When V6AlGe (vanadium aluminum germanide) in #200 is calculated with r2SCAN, the calculated density is 6.24 g/cm³, the cohesive energy is 4.72 eV/atom and the density of states at the Fermi level is 1.09 per eV per atom.